DFT results

formula & system & functional & remark & initial-state O 1s binding energy relative to the average for oxygen in the defect-free film [eV] & initial-state contribution to the O 1s binding energy shift, referenced to the same atom with no defect present [eV] \\
\hline
a-InGaZnO4 at a low density of 4.75 g/cm³ & O atom (of a hydroxyl; neighbours Zn at 1.90 Å (which has 4 O), In at 2.42 Å (5 O); H at 0.965 Å; 0.97 Å from the defect) at interstitial H (charge -1; as a hydroxyl; nearest metals Zn at 2.5 Å, In at 2.9 Å, Ga at 3.3 Å, Ga at 3.4 Å and Zn at 3.6 Å) & r²SCAN & not checked against measurements; a learned potential made the glass; it may ionize in a larger cell; metals trap two of the electrons, and in HSE06 such forms are almost never as stable as charge +1; without the cell's charged background, about 0.2 eV higher per unit of positive charge; with the core hole its sign may differ & -0.28 & -0.18 \\